Q: What does SevenNet-l3i5+D3(BJ) (machine-learned potential) give for RhInO3 perovskite (001) (t_film = 7.9 Å)?
A: The surface energy per unit area is 1.45 J m-2.